Q: What does HSE give for a Si dangling bond (backed by three Si, a model of the Pb1 centre) with Sb in place of the Si near the interface of Si(001)/Si4O5N2 interface (1.1 Å on the silicon side of interface no. 2) (remark: one site in one model; one charge is only metastable; this method missed its lab check)?
A: The ε(+2/0) − E_VBM, Si is -0.24 eV and the ε(+1/0) − E_VBM, Si is -0.63 eV.

Q: What does HISS give for the Si-Si + 2Cl complex at a regular bond near the nitrided SiO2/Si(001) interface (1.2 Å on the silicon side of interface no. 1) (remark: one site in one model; a metastable level in HSE06; the passivant doesn't stay bonded at the defect; the same calculation in HSE06 missed its lab check)?
A: The ε(-1/-2) − E_VBM, Si is 0.80 eV.